[HSE06] extra O atom at an interstitial site near the amorphous HfO2/amorphous Al2O3 interface, distance to interface 1 = 5.5 Å, in a-Al2O3, local coordination 1 Al + 1 O at q = +1, 3 Al at q = -2 (remark: one site in one model): net magnetic moment (spin only) in charge state -2 = 0.00 μ_B, nearest-neighbour distance of the O atom (O–Al), q = -2 = 1.753 Å, partial charge of the oxygen atom from intrinsic atomic orbitals, charge state -2 = -0.90 e
[HSE06] W_Zn-H complex near the a-HfO2/a-InGaZn4O7 interface, depth in a-HfO2 = 0.3 Å, relative to interface 1 (remark: one site in one model; its depth differs with its charge): net magnetic moment (spin only) in charge state +1 = 2 μ_B, maximum on-site spin moment from Hirshfeld partitioning, on W, charge state +1 = 1.51 μ_B
[HSE06] interstitial O atom close to the interface between SiO2 and 4H-SiC(11-20), 0.4 Å past interface 2 into the amorphous SiO2, for q = 0 bound to 1 C + 2 Si, for q = -2 bound to 2 Si (remark: one site in one model; its rebonding leaves an atom further out short of a bond; its depth differs with its charge): net magnetic moment (spin only) in charge state -1 = 1 μ_B, nearest-neighbour distance of the O atom (O–Si), q = -1 = 1.621 Å, partial charge of the oxygen atom from intrinsic atomic orbitals, charge state -1 = -0.94 e, maximum on-site spin moment from Hirshfeld partitioning, on C, charge state -1 = 0.56 μ_B
[HSE06] As vacancy near the Al2O3/In0.5Ga0.5As(001) interface with As termination, 1.1 Å into the In0.5Ga0.5As from interface 1, the upper As-terminated (001) face of In0.5Ga0.5As against Al2O3, at a site bonded to 1 Al + 1 Ga + 1 In (remark: one site in one model): net magnetic moment (spin only) in charge state -1 = 0.00 μ_B, shortest distance between neighbouring atoms across the vacancy, Ga-In, charge state -1 = 3.02 Å
[HSE06] a Ge vacancy near the interface of GeO2 on Ge(001), 7.9 Å into the Ge from interface 1, at a site bonded to 4 Ge (remark: one site in one model): net magnetic moment (spin only) in charge state -4 = 0.00 μ_B, minimum germanium–germanium separation across the vacancy in the -4 charge state = 3.00 Å
[r2SCAN+rVV10] one Cl atom on free-standing graphene with a divacancy whose 4 rim atoms each carry one H, at the top of the permeation barrier: magnetic moment from the integrated net spin density = 1 μ_B
[HSE06] an O vacancy with added H near the interface of amorphous La2O3 on amorphous SiO2, 1.6 Å into the amorphous SiO2 from interface 1 (remark: one site in one model; the passivant doesn't stay bonded at the defect; its depth differs with its charge): net magnetic moment (spin only) in charge state +1 = 0.00 μ_B, nearest-neighbour distance of the H atom (H–O), q = +1 = 0.967 Å, partial charge of the hydrogen atom from intrinsic atomic orbitals, charge state +1 = 0.36 e
[HSE06] H_i in the interfacial region of SiO2 on Si(110), depth of 3.0 Å in amorphous SiO2 from interface 2, 1 O neighbor(s) in charge state +1, 1 Si neighbor(s) in charge state -1 (remark: one site in one model; its rebonding leaves an atom further out short of a bond; the H stays a proton, with its electrons on the stack's own atoms): net magnetic moment (spin only) in charge state 0 = 1 μ_B, nearest-neighbour distance of the H atom (H–O), q = 0 = 0.960 Å, partial charge of the hydrogen atom from intrinsic atomic orbitals, charge state 0 = 0.40 e, maximum on-site spin moment from Hirshfeld partitioning, on Si, charge state 0 = 0.53 μ_B
[HSE06] O vacancy with 2 N in place of 2 O beside it near the interface of SiO2 on the polar faces of GaN, 0.7 Å into amorphous SiO2 from interface 1 (Ga face, (0001), of GaN) (remark: one site in one model; the defect moves or rebonds away from this site): net magnetic moment (spin only) in charge state -1 = 1 μ_B, maximum on-site spin moment from Hirshfeld partitioning, on Ga, charge state -1 = 0.50 μ_B
[HSE06] Al vacancy near the interface of a SiO2 layer on the polar faces of Al0.25Ga0.75N, 0.6 Å into the Al0.25Ga0.75N from interface 1, the metal face, (0001), of Al0.25Ga0.75N against SiO2, at a site bonded to 3 N + 1 O (remark: one site in one model): net magnetic moment (spin only) in charge state +2 = 1 μ_B, minimum nitrogen–nitrogen separation across the vacancy in the +2 charge state = 1.16 Å, maximum on-site spin moment from Hirshfeld partitioning, on N, charge state +2 = 0.47 μ_B
[HSE06] As vacancy near the HfO2/In-terminated InAs(001) interface, d = 1.9 Å from interface 1 on the InAs side, upper InAs (001) face with cation termination contacting HfO2, 4×In coordination (remark: one site in one model): net magnetic moment (spin only) in charge state +1 = 0.00 μ_B, minimum indium–indium separation across the vacancy in the +1 charge state = 3.13 Å
[HSE06] Mo substituting for W in an isolated 2H-WSe2 monolayer biaxially compressed by 2% (remark: such sites, shapes and spins missed their lab check): total spin magnetisation (q = 0) = 0.0 μ_B, shortest Mo–Se bond length, charge state 0 = 2.50 Å, Bader net charge on molybdenum in charge state 0 = 1.00 e, total spin magnetisation (q = -1) = 1 μ_B, shortest Mo–Se bond length, charge state -1 = 2.48 Å, Bader net charge on molybdenum in charge state -1 = 1.00 e